Simulation summary

We ran SCAN on C4 Nb1 Si1 Ta2 in P3m1, #156 (remark: doubtful: it includes the strain energy of another functional's geometry) and found that its ΔEf is 0.0 eV/atom.
We ran OFR2 on AgCu2Ti in I-4m2 (remark: doubtful: it includes the strain energy of another functional's geometry) and found that its ΔEf is 0.1 eV/atom.